{"compound": "ZrCl4 adsorbed on bare W(110)", "system": "coverage 0.88 per nm², intact", "method": "r²SCAN+rVV10", "remark": "partly dissociated, with a bond stretched by over 18%", "shortest bond length between an Zr atom of the adsorbate and an W atom of the surface [Å]": 2.74, "shortest bond length between an Cl atom of the adsorbate and an W atom of the surface [Å]": 2.55, "largest Zr-Cl bond length change, adsorbed minus free molecule [Å]": 0.613}